Simulation summary

| Formula | Symmetry | Functional | Result |
|---|---|---|---|
| Sc4RhZnGa2 | R-3m | r²SCAN | shear modulus 44.6 GPa; Young's modulus 116 GPa; Poisson ratio 0.30; density 5.61 g/cm³; hydrostatic bulk modulus 97.9 GPa; universal anisotropy index 1.4 |
| CaAlF5 | Immm | r²SCAN | elastic constant (C44) 14.9 GPa; elastic constant (C55) 14.3 GPa; elastic constant (C66) 64.5 GPa |